First-principles data

monoclinic gallium(III) oxide, defect pair of Mg substituting for Ga and In substituting for Ga, charge +1, spin 1, on the Ga site with 6 O at a mean 2.00 Å and the Ga site with 6 O at a mean 2.00 Å, about C1 symmetry, nucleus: In with 6 O at 2.07 to 2.20 Å, part of the defect, 3.66 Å from the atom with the most spin; r²SCAN on HSE06 geometries (remark: the isotropic part lacks core polarization); isotropic part of the ¹¹⁵In hyperfine interaction -7.38 MHz; anisotropic ¹¹⁵In hyperfine interaction constant b (A∥ = a + 2b) 0.36 MHz
reaction Al(N(CH3)2)2(acac)* → Al(N(CH3)2)2* + acac* on Al/Cu-terminated θ-CuAl2(101), acac: acetylacetonate; rev-vdW-DF2 (remark: the surface itself rearranges); aluminum-oxygen distance in the activated complex (bond being broken) 2.40 angstrom; rigid-slab imaginary frequency at the first-order saddle point, given as a positive number 113 cm-1; q_ads(TS), net Bader charge -0.76 e; E_ZPE(TS) − E_ZPE(IS) -0.07 eV
GaN with dual cation substitution by Li (4.17%) and Ti (8.33%) in the layered-hexagonal (h-BN-type) phase, layers held planar, stress-free, one quasi-random Ga42Ti4Li2N48 cell; r²SCAN+rVV10 (remark: not checked against measurements); cell length a 3.321 angstrom; lattice constant c 4.630 angstrom
homogeneous gas-phase protolytic reaction between Ir(OH)3F3 and H2O producing Ir(OH)4F2 and HF; r²SCAN-D4//ωB97X-D3(BJ) (remark: the same calculation in ωB97M-V missed its lab check on transition metals' reaction enthalpies; strong spin-orbit coupling is left out); ΔH_rxn at 298 K 4.9 kJ/mol
interstitial H in amorphous In-Sn-Zn oxide (In:Sn:Zn = 3:1:2); r2SCAN meta-GGA (remark: a learned potential made the glass; not checked against measurements; the RPA puts such levels lower in energy); standard deviation among samples of the +1/-1 charge-state transition level, taking the energetically most favourable site for each charge and only hydridic H at charge -1 0.09 eV
an O vacancy with 2 N in place of 2 O beside it near the interface of amorphous HfO2 on amorphous In3GaZn2O8, 0.5 Å into the amorphous In3GaZn2O8 from interface 1; r2SCAN meta-GGA (remark: one site in one model; a lower structure may be missing; involves a charge at which two N have bonded as N2 or its anion; the defect moves or rebonds away from this site; not checked against measurements); passivation reaction energy (negative if exothermic) exchanging atoms with N2 molecules and O2 molecules, Fermi level at mid-gap of amorphous In3GaZn2O8 4.33 eV
tetragonal TaTiN2 (space group I41/amd), Sb substituting for Ta, an ordered alloy; r2SCAN meta-GGA (remark: not checked against measurements); solution energy of Sb relative to bulk Sb and bulk Ta 6.30 eV
a-HfO2 with OH coverage of 6.7 nm⁻², surface Hf atom (bonded to 6 O, and to C of the adsorbate; 3.1 Å below the adsorbate-free surface's top heavy atom; one of 2 alike) beside intact adsorbed CH2, coverage 0.84 per nm²; r²SCAN ΔSCF on r²SCAN+rVV10 geometries (remark: its lab check passed, but had no case like this; one small patch, and a learned potential made the glass; its calibration, in a metal, may not carry over; at best metastable, as a reacted form is lower; a bond of the surface opens; less sure for a transition metal in a compound); EB(Hf 4f7/2) (adsorbate-free surface E_vac = 0, calibrated to one experimental line) 20.71 eV
loss of one H atom from adsorbed HCHO to the Ru(0001) surface, leaving HCO* and H*, at an oxygen precoverage of 11.8 atoms per nm², 1.02 nm² cell; harmonic transition-state theory on r²SCAN+rVV10//rev-vdW-DF2 (remark: the same calculation in rev-vdW-DF2 missed its lab check on clean surfaces' barriers; the barrier may be too high, as the path starts above the reactants' lowest state; any barrier to entering the layer is left out); log₁₀ of the reaction probability per gas-surface collision at 300 °C, without blocking by the layer -2.6
amorphous InGaZnO4 of low density (5.53 g/cm³), O atom (neighbours Ga at 1.84 Å (which has 5 O), Zn at 1.95 Å (4 O), Zn at 1.98 Å (4 O), Zn at 2.28 Å (4 O)), defect-free, quenched sample 5, rearranged to a lower form, 1 eV broadening, energy scale calibrated to ZnO's measured peak; r²SCAN with a full core hole (remark: such values missed their lab check; a learned potential made the glass); onset energy of the oxygen K-edge NEXAFS spectrum at the 0.25 Mb level 532.51 eV; spectral centroid Ec of the oxygen K-edge absorption in the range 528 to 548 eV 538.49 eV; O K-edge NEXAFS peak position (1st of 2) 535.4 eV; O K-edge NEXAFS peak energy (2nd peak out of 2) 538.2 eV
wurtzite GaN with Sr on 16.7% of the cation sites and Sn on 16.7% of the cation sites, stress-free, one quasi-random Ga32Sr8Sn8N48 cell, uniform polarization reversal through the layered hexagonal structure; HSE06 on r²SCAN+rVV10 geometries; calculated bandgap energy (at the transition state) 1.33 eV
h-boron nitride (space group P63/mmc), defect pair of O substituting for N and Al substituting for B, at the measured lattice, charge 0, spin 1/2, about Cs symmetry, nucleus: B with 3 N at 1.44 to 1.45 Å, 2.51 Å from the atom with the most spin, mean of 2 alike; r²SCAN on HSE06 geometries (remark: in a test radical the isotropic part was over 25% off the all-electron value); isotropic component of the boron-11 hyperfine interaction -0.67 MHz; b(¹¹B) (A∥ = a + 2b) -0.79 MHz